With rev-vdW-DF2, we obtain for adsorbed BF₃ on Mo(110) a nearest surface Mo distance from adsorbate F of 2.35 Å, a nearest surface Mo distance from adsorbate B of 2.47 Å and a longest fluorine-boron bond length in the adsorbate of 1.42 Å.